## CoCu7Be8 (#221)
r2SCAN meta-GGA results
E_form: -0.13 eV atom⁻¹

## CaAlBS4 (#82)
r2SCAN meta-GGA results
E_form: -1.30 eV atom⁻¹

## Pt2In3 (#164)
r²SCAN+rVV10 results
E_form: -0.59 eV atom⁻¹

## YNbN2 (P63/mmc)
r2SCAN meta-GGA results
E_form: -1.65 eV atom⁻¹

## AsSBr (#40)
optB86b-vdW results
E_form: -0.23 eV atom⁻¹

## LaNiPb (I41md)
r2SCAN meta-GGA results
E_form: -0.45 eV atom⁻¹

## Ca2MgCd2 (#139)
r2SCAN meta-GGA results
E_form: -0.21 eV atom⁻¹

## Na2PdF (R-3m)
r2SCAN meta-GGA results
E_form: -1.43 eV atom⁻¹

## BaSrNI (#10)
r²SCAN+rVV10 results
E_form: -1.30 eV atom⁻¹

## LiWO2(PO4) (#1)
r2SCAN meta-GGA results
E_form: -2.29 eV atom⁻¹

## lithium metaphosphate (LiPO3) (#148)
r²SCAN+rVV10 results
E_form: -2.44 eV atom⁻¹
measured: LiPO3 (monoclinic, P2/c): formation enthalpy = -1254.8 kJ/mol (298 K)

## Sb3AsO6 (#2)
r²SCAN+rVV10 results
E_form: -1.38 eV atom⁻¹

## Y7Pt3 (#186)
DFT (PBEsol) results
E_form: -0.80 eV atom⁻¹

## Hg3Zn7Cl20 (C2)
r²SCAN+rVV10 results
E_form: -1.22 eV atom⁻¹

## NaZr2N3 (#12)
DFT (PBEsol) results
E_form: -1.43 eV atom⁻¹

## zirconium silicon sulfide (ZrSiS) (#129)
r2SCAN meta-GGA results
E_form: -1.36 eV atom⁻¹

## CdSnGeS4 (#82)
r²SCAN+rVV10 results
E_form: -0.48 eV atom⁻¹

## Ac5CoSe4 (#166)
DFT (PBEsol) results
E_form: -1.47 eV atom⁻¹

## SrPbS2 (#141)
r2SCAN meta-GGA results
E_form: -1.57 eV atom⁻¹

## RbInSBr2 (Cmce)
r²SCAN+rVV10 results
E_form: -1.28 eV atom⁻¹

## AgLuSe2 (P212121)
r2SCAN meta-GGA results
E_form: -1.35 eV atom⁻¹

## Bi2Pd2Te5 (#164)
r2SCAN meta-GGA results
E_form: -0.20 eV atom⁻¹

## ScPtSn (#62)
r2SCAN meta-GGA results
E_form: -1.02 eV atom⁻¹

## CsCdScSe3 (Cmcm)
r²SCAN+rVV10 results
E_form: -1.47 eV atom⁻¹

## CaZn2P2 (P-3m1)
HSE06 hybrid DFT results
E_form: -0.81 eV atom⁻¹

## Li2Pd2Sn (#166)
r2SCAN meta-GGA results
E_form: -0.55 eV atom⁻¹

## K2PdBr2F2 (#65)
r2SCAN meta-GGA results
E_form: -1.84 eV atom⁻¹

## ThOs (#221)
r²SCAN+rVV10 results
E_form: -0.09 eV atom⁻¹

## TiWSi (#107)
r2SCAN meta-GGA results
E_form: -0.33 eV atom⁻¹

## orthorhombic cobalt ditelluride
r2SCAN meta-GGA results
E_form: -0.17 eV atom⁻¹
measured: formation enthalpy = -19.5 kcal/mol (measured at 603-723 K, corrected to 298 K with estimated heat capacity change, emf cell)

## titanium triselenide (TiSe3) (#59)
r²SCAN+rVV10 results
E_form: -0.96 eV atom⁻¹

## TiNb2 (#164), nonmagnetic calculation
r2SCAN meta-GGA results
E_form: 0.04 eV atom⁻¹